With HSE06 on r2SCAN geometries, we obtain for an O atom (bonded to 2 In and 1 Ga; to 1 In and 2 Ga without the defect; 3.32 Å from the defect) at interstitial H (charge -1; as a hydroxyl; nearest metals Zn at 2.5 Å, In at 2.6 Å, In at 2.6 Å, Zn at 2.9 Å and Ga at 3.0 Å) in amorphous multicomponent oxide with In, Ga and Zn cations in a mole ratio of 2:2:1 (remark: such values missed their lab check; a learned potential made the glass; metals trap two of the electrons, and in HSE06 such forms are almost never as stable as charge +1; includes a lasting rearrangement of the glass; the sign means little, as η is near 1) a nuclear quadrupole coupling constant C_Q of ¹⁷O of 4.46 MHz. Calculations on the gas-phase reaction Ba(NEt2)2 → BaH(NEt2) + EtN=CHMe with PBE0-D3(BJ) (remark: not checked against measurements; the saddle lies below the separated products) yield a one-step enthalpy of the transition state relative to the reactants at 298 K of 94.9 kJ mol⁻¹ and an entropy of activation at 298 K and 1 bar (one step) of -8 J/(mol K). Calculations on a P4mm BaTiO3(001) ferroelectric capacitor with SrO-terminated SrIrO3(001) top and bottom electrodes in short circuit (17 cation planes thick, ending in TiO2, cubic perovskite SrIrO3 strained to fit the film, abrupt single-domain model) with LDA on r2SCAN+rVV10 geometries (remark: the same calculation in r2SCAN+rVV10 missed its lab check; a band edge may be pinned at the Fermi level; includes any change in the interface's bonding) yield a ΔφBn on switching P from pointing toward the electrode to pointing away from it of 0.57 eV. Calculations on single Sr atom on a freestanding h-BN monolayer with a tetravacancy made by removing one boron atom and its three nearest neighbours with rev-vdW-DF2 on r2SCAN+rVV10 geometries (remark: not checked against measurements) yield a trans-sheet penetration energy barrier measured from the as-landed position of 1.55 eV. Calculations on the Cl–H complex (Cl_{O}–H_{i}) in monoclinic ZrO2 (P21/c, no. 14) (in its lowest form at each charge) with DD-r2SCAN (remark: not checked against measurements) yield an ε(-1/0) − Ev of 5.41 eV, a pressure derivative of the (0/-1) level position above the valence-band maximum of 21 meV/GPa and a d(EC − ET)/dp, 0/-1 level of -19 meV/GPa. With r2SCAN ΔSCF on r2SCAN+rVV10 geometries, we obtain for a surface O atom (bonded to H and 2 Hf; donating an H bond to S; 0.1 Å above the adsorbate-free surface's top heavy atom) beside reacted EtSH (split into C2H5S (on Hf) and H (on O)) on clean m-HfO2(-111) (coverage 0.76 per nm²) (remark: its lab check passed, but had no case like this; other products may be lower) an O 1s core-level binding energy (CLBE, from the surface's pre-adsorption vacuum level, aligned to one measured peak) of 536.84 eV, an O 1s chemical shift referenced to the substrate's own O 1s line of 1.35 eV, an initial-state term of ΔEB(O 1s) relative to the substrate line of 0.38 eV and a final-state term of ΔEB(O 1s) relative to the substrate peak of 0.97 eV. With DFT-r2SCAN, we obtain for Zr–vacancy pair on the Al sublattice in Zr4Al3 (P6/mmm, no. 191) (remark: not checked against measurements; a lower path may exist; uses lower magnetic states in which it wasn't relaxed) a saddle-point volume minus initial-state volume for a jump along c of 22.2 Å³, a Vineyard attempt frequency along c of 50 THz and a magnitude of the imaginary frequency at the saddle point along c of 2.0 THz. With RPBE//r2SCAN+rVV10, we obtain for the reaction O(surface) + Br2(g) → 2 Br(surface) + 1/2 O2(g) on originally adsorbate-free bixbyite In2O3(111) following oxygen-to-bromine exchange (0.6 O removed per nm², 2 Br added per O removed) (1.78 nm² cell) (remark: not checked against measurements) a mean differential reaction energy over the range from zero to this coverage of -1.12 eV. With LAK on r2SCAN geometries, we obtain for an O atom (bonded to 1 In, 1 Ga and 1 Zn; to 1 In, 1 Ga and 2 Zn without the defect; 2.51 Å from the defect) at interstitial H (charge -1; as a hydroxyl; nearest metals Zn at 2.5 Å, Zn at 2.6 Å, In at 2.6 Å, In at 2.8 Å and Ga at 2.9 Å) in a-InGaZnO4 (remark: such values missed their lab check; a learned potential made the glass; metals trap two of the electrons, and in HSE06 such forms are almost never as stable as charge +1; includes a lasting rearrangement of the glass; the sign means little, as η is near 1) a nuclear quadrupole coupling constant C_Q of ¹⁷O of -2.12 MHz. With ωB97M-V//r2SCAN+rVV10, we obtain for acetic acid adsorbed on bare α-quartz SiO2(0001), closed by siloxane bridges (coverage 0.70 per nm², intact) (remark: not checked against measurements) an adsorption energy E_ads (negative = exothermic) of -0.38 eV. Calculations on the gas-phase reaction SiMe3(NEt2) + HF → SiMe3F + HNEt2 with ωB97M(2)//PBE0-D3(BJ) (remark: not checked against measurements) yield a reaction enthalpy change, ΔH_rxn (298 K) of -98.3 kJ mol⁻¹. Calculations on CH2C(C)C(C)CH2 adsorbed on Ru(10-15) with optB88-vdW//rev-vdW-DF2 (remark: the same calculation in rev-vdW-DF2 missed its lab check) yield a formation energy with CH4(g) and H2(g) as reference states of 4.98 eV. Calculations on a 6-atom Ir cluster on bare ZrN(100) (unreacted with the surface) with r2SCAN+rVV10 (remark: this method missed its lab check; the program warned about an electronic state; the flat form isn't level) yield an energy of the heaped or upright form less the flat-lying form of -1.02 eV. Calculations on the H-loss step CNH2* → CNH* + H* on the ScSi(010) slab (Sc/Si-terminated, bulk cell edges c < a < b) with rev-vdW-DF2 (remark: this method missed its lab check; the program warned about an electronic state) yield an activation barrier relative to the adsorbed reactant of 0.89 eV. Calculations on a Ga atom (neighbours O at 1.86, 1.89, 1.89 and 1.93 Å; H at 1.82 Å; nearest metal Zn at 2.87 Å; 1.82 Å from the defect) at an O vacancy holding two H (charge +2; as one H on metal and a hydroxyl; the missing O was bonded to 1 In and 3 Zn; nearest metals Zn at 1.7 Å, Zn at 2.2 Å, Zn at 2.2 Å, In at 2.5 Å and Zn at 3.0 Å) in amorphous In-Ga-Zn oxide (In:Ga:Zn = 2:1:3) with HSE06 ΔSCF on r2SCAN geometries (remark: not checked against measurements; a learned potential made the glass; without the cell's charged background, about 0.2 eV higher per unit of positive charge) yield a ΔBE(Ga 2p) relative to the Ga mean in the defect-free film of -0.05 eV. With ωB97M-V/SMD//B3LYP-D4, we obtain for the aqueous oxidation of the Ge-H bond of Ge(SiH3)3-H (a cluster model of SiGe) by peracetic acid (3 further explicit waters, etchant at 1 mol/L, one-step oxidation) (remark: this method missed its lab check) an electronic energy of the pre-reaction complex with respect to the separated reactants of -31.7 kJ mol⁻¹ and a product complex (PC) electronic energy relative to infinitely separated reactants of -389.0 kJ mol⁻¹.